Calculated properties

At the DFT-PBEsol level, the neutral Ag vacancy (VAg) (site 1 of 2) in PdAg₃ (Pmmn) (32-atom cell) shows a density of states within about 0.4 eV of the Fermi energy of 0.282 states/eV per atom. At the optB86b-vdW level, Mg2Pd4Pt2B (I4/mmm) shows a density of states within about 0.4 eV of the Fermi energy of 0.513 states/eV per atom.